According to LAK, TaNb4W5 (space group P4/mmm) has a density of states N(E) averaged over approximately EF ± 0.2 eV of 0.695 states/eV per atom. According to r²SCAN, hexagonal TiPd6Ge6 (space group P6/mmm) has an E_f of -0.29 eV/atom. According to PBEsol, rhombohedral ordered ZnS0.4Se0.4Te0.2 (space group R3m) has a density of states N(E) averaged over approximately EF ± 0.2 eV of 0.181 states/eV per atom. According to PET-OMat-S (machine-learned potential), tetragonal CoRhNi4Zn2C2 (space group I4/mmm) (remark: without LO-TO splitting) has a top zone-centre optical mode of 787 1/cm. According to LDA, Co3Pd5 (space group P4/mmm) (-1.5% biaxial strain in the (001) plane) has a density of states N(E) averaged over approximately EF ± 0.2 eV of 0.989 states/eV per atom, a spin polarization near the Fermi level of -64.37 %, a largest local magnetic moment (spin contribution) of 1.909 Bohr magnetons, a MAE per atom (> 0 for easy axis) of -0.040 meV atom⁻¹, a magnetocrystalline anisotropy energy per unit volume (positive values favor an easy axis) of -0.504 MJ/m³ and an atomic orbital magnetic moment (most magnetic element) of 0.091 Bohr magnetons. At the r2SCAN+D3(BJ) level, triclinic C4H5NO4S (space group P-1) shows a theoretical electronic band gap of 3.81 eV. At the PBEsol level, trigonal ordered In0.5Sc0.5N (space group P3m1) shows an energy measured from that of the P-3m1 ordering with an unlike-pair fraction of 50% of 16.68 meV atom⁻¹. According to PET-MAD-S 1.6 (machine-learned potential), orthorhombic B3Al4As6Sb (space group Imm2) has a Debye temperature from elastic constants of 445.6 K. At the PBEsol level, orthorhombic CaPdAl4 (space group Cmcm) shows a mean atomic volume of 18.5 Å³ per atom. At the PBEsol level, Pd4CoIr7 (space group C2) shows a density of 18.19 g/cc, a mean nearest-neighbor separation of 2.649 Å, an a of 8.977 Å, a b lattice parameter of 8.106 Å, a lattice constant c of 4.668 Å and an interaxial angle β in the conventional cell of 100.4 degrees. According to r²SCAN, Ge3Si4C3 (space group Cm) (+1.5% biaxial strain in the (100) plane) has a density of states N(E) averaged over approximately EF ± 0.2 eV of 0.079 states/eV per atom, an E_strain of 4.371 meV atom⁻¹ and a mean biaxial stress (tension positive) of 3.169 GPa. According to WC, NbRuCoIr (space group F-43m) has a net spin moment of 0.47 μ_B/atom.